Calculated properties

| Formula | System | Theory | Largest O-Hf-O angle [degrees] |
|---|---|---|---|
| gaseous Hf(OMe)4(py)⁻ | doublet, anion of: tetramethoxo(pyridine)hafnium | ωB97X-D3(BJ) | 122 |